First-principles data

PET-OMat-S+D3(BJ) (machine-learned potential) predicts that a neutral P interstitial in Al5P4Sb [I-4] (40-atom cell, from the pure elements) has a ΔE<sub>f</sub> of 2.53 eV.
MS-PBEl gives a neutral C vacancy (site 1 of 2) in Hf4C3O [Cmmm] (32-atom cell, from the pure elements) (remark: doubtful: it includes the strain energy of another functional's geometry) a ΔE<sub>f</sub> of 3.05 eV.
PBEsol gives V<sub>Si</sub> (q = 0) in Ta<sub>2</sub>TiC<sub>2</sub>Si [I4mm] (30-atom simulation cell, with respect to the elemental phases) a ΔE<sub>f</sub> of 1.78 eV.
r2SCAN+D3(BJ) gives V<sub>Ga</sub> (q = 0) (site 2 of 5) in InGa<sub>5</sub>Se<sub>5</sub>S [Cm] (36-atom simulation cell, with respect to the elemental phases) a ΔE<sub>f</sub> of 3.39 eV.
PBEsol gives a neutral Mg-on-Zn antisite in Mg7Zn [P3m1] (72-atom cell, Mg-rich) a ΔE<sub>f</sub> of 0.00 eV.
PBEsol gives Au<sub>Ag</sub> (q = 0) (site 1 of 2) in Au<sub>12</sub>Ag<sub>3</sub>Ga [P4/mmm] (32-atom simulation cell, with respect to the elemental phases) a ΔE<sub>f</sub> of 0.19 eV.
PBEsol gives V<sub>O</sub> (q = 0) (next to 1 Ge and 2 Hf) in ordered HfSn<sub>0.5</sub>Ge<sub>0.5</sub>O<sub>4</sub> [C2/m] (36-atom simulation cell, with respect to the elemental phases) a ΔE<sub>f</sub> of 5.21 eV.
PET-OMat-S (machine-learned potential) gives V<sub>B</sub> (q = 0) in BaCo<sub>2</sub>B<sub>2</sub> [I4/mmm] (25-atom simulation cell, with respect to the elemental phases) a ΔE<sub>f</sub> of 1.94 eV.
r2SCAN gives O<sub>i</sub> (q = 0) in LiLuS<sub>2</sub> [R-3m] (28-atom simulation cell, with respect to the elemental phases) a ΔE<sub>f</sub> of -0.72 eV.
PET-OMat-S (machine-learned potential) predicts that Si<sub>Mn</sub> (q = 0) (next to 8 Mn and 4 Si) in ordered Mn<sub>3</sub>Ge<sub>0.5</sub>Si<sub>0.5</sub> [P4/mmm] (32-atom simulation cell, with respect to the elemental phases) has a ΔE<sub>f</sub> of -0.26 eV.
PBEsol predicts that V<sub>Ti</sub> (q = 0) in Ti<sub>2</sub>TaAl<sub>9</sub> [Fmmm] (36-atom simulation cell, with respect to the elemental phases) has a ΔE<sub>f</sub> of 2.39 eV.
PET-MAD-S 1.6 (machine-learned potential) predicts that V<sub>C</sub> (q = 0) (next to 3 Hf and 3 Ti) in TiHf<sub>2</sub>C<sub>2</sub>N [P3m1] (24-atom simulation cell, with respect to the elemental phases) has a ΔE<sub>f</sub> of 1.93 eV.
r2SCAN gives V<sub>Pt</sub> (q = 0) (14-fold site) in Sc<sub>5</sub>IrPt<sub>4</sub> [P4/mmm] (40-atom simulation cell, with respect to the elemental phases) a ΔE<sub>f</sub> of 2.45 eV.
HSE06 gives a neutral Fe vacancy (11-fold site) in FeNiB [Pmma] (36-atom cell, from the pure elements) (remark: doubtful: it includes the strain energy of another functional's geometry) a ΔE<sub>f</sub> of 1.43 eV.
MACE-MPA-0 (machine-learned potential) gives V<sub>Ru</sub> (q = 0) (3-fold site) in TaRuB [Pmma] (36-atom simulation cell, with respect to the elemental phases) a ΔE<sub>f</sub> of 2.77 eV.
r2SCAN+rVV10 gives V<sub>Pt</sub> (q = 0) in Pt<sub>2</sub>NiGa [P4/mmm] (32-atom simulation cell, with respect to the elemental phases) a ΔE<sub>f</sub> of 1.71 eV.
r2SCAN+D3(BJ) gives S<sub>Sn</sub> (q = 0) (next to 4 S and 2 Se) in ordered SnS<sub>0.75</sub>SeTe<sub>0.25</sub> [Pm] (24-atom simulation cell, with respect to the elemental phases) a ΔE<sub>f</sub> of 2.95 eV.
MACE-MPA-0 (machine-learned potential) gives a neutral Ga vacancy (site 1 of 3) in Ga3AlN3P [Pm] (32-atom cell, from the pure elements) a ΔE<sub>f</sub> of 2.89 eV.
r2SCAN+SOC predicts that V<sub>P</sub> (q = 0) in Ca<sub>2</sub>Rh<sub>3</sub>P [R-3m] (24-atom simulation cell, with respect to the elemental phases) has a ΔE<sub>f</sub> of 4.04 eV.
PBEsol gives a neutral P vacancy in KPO2F2 [Pnma] (24-atom cell, from the pure elements) a ΔE<sub>f</sub> of 10.30 eV.
PBEsol predicts that Ni<sub>Pd</sub> (q = 0) (next to 4 Ni, 4 Pd and 4 Sn) in Pd<sub>3</sub>Ni<sub>3</sub>Sn<sub>2</sub> [Pmmm] (32-atom simulation cell, with respect to the elemental phases) has a ΔE<sub>f</sub> of 0.50 eV.
r2SCAN predicts that V<sub>O</sub> (q = 0) (site 2 of 3) in Ag<sub>2</sub>P<sub>2</sub>O<sub>7</sub> [C2/m] (33-atom simulation cell, with respect to the elemental phases) has a ΔE<sub>f</sub> of 2.87 eV.
r2SCAN-L gives Si<sub>i</sub> (q = 0) in Ca<sub>2</sub>Al<sub>3</sub>Si<sub>4</sub> [P2<sub>1</sub>] (36-atom simulation cell, with respect to the elemental phases) (remark: doubtful: it includes the strain energy of another functional's geometry) a ΔE<sub>f</sub> of 2.32 eV.
PBEsol gives V<sub>In</sub> (q = 0) in Sc<sub>4</sub>IrCu<sub>2</sub>In [R-3m] (32-atom simulation cell, with respect to the elemental phases) a ΔE<sub>f</sub> of 1.82 eV.
vdW-DF predicts that V<sub>P</sub> (q = 0) (site 6 of 6) in ordered InP<sub>0.75</sub>As<sub>0.125</sub>Sb<sub>0.125</sub> [Pm] (32-atom simulation cell, with respect to the elemental phases) (remark: doubtful: it includes the strain energy of another functional's geometry) has a ΔE<sub>f</sub> of 1.64 eV.
r2SCAN predicts that V<sub>N</sub> (q = 0) (site 5 of 6) in HfTa<sub>3</sub>N<sub>6</sub> [P2<sub>1</sub>/m] (40-atom simulation cell, with respect to the elemental phases) has a ΔE<sub>f</sub> of 2.94 eV.
r2SCAN gives Mg<sub>Cu</sub> (q = 0) (site 3 of 3) in Mg<sub>4</sub>RhCu<sub>3</sub> [P4/mmm] (32-atom simulation cell, with respect to the elemental phases) a ΔE<sub>f</sub> of 0.59 eV.
r2SCAN predicts that H<sub>i</sub> (q = 0) in Mn<sub>2</sub>Rh<sub>6</sub>B [Fm-3m] (36-atom simulation cell, with respect to the elemental phases) has a ΔE<sub>f</sub> of -0.12 eV.
r2SCAN predicts that Pt<sub>Fe</sub> (q = 0) in Fe<sub>4</sub>Pt<sub>4</sub>Ni<sub>5</sub> [P-1] (26-atom simulation cell, with respect to the elemental phases) has a ΔE<sub>f</sub> of 0.38 eV.
HSE06 predicts that Fe<sub>Ti</sub> (q = 0) (site 3 of 3) in Ti<sub>5</sub>FeN<sub>6</sub> [C2/m] (36-atom simulation cell, with respect to the elemental phases) (remark: not the ground state; doubtful: it includes the strain energy of another functional's geometry) has a ΔE<sub>f</sub> of 3.35 eV.
LDA gives Ga<sub>Sn</sub> (q = 0) in Y<sub>6</sub>GaSn<sub>2</sub> [P-62m] (27-atom simulation cell, with respect to the elemental phases) (remark: doubtful: it includes the strain energy of another functional's geometry) a ΔE<sub>f</sub> of 0.92 eV.
PET-OMat-S (machine-learned potential) predicts that V<sub>Pd</sub> (q = 0) (site 1 of 5) in Y<sub>3</sub>Pd<sub>12</sub>Ag [P4/mmm] (32-atom simulation cell, with respect to the elemental phases) has a ΔE<sub>f</sub> of 1.54 eV.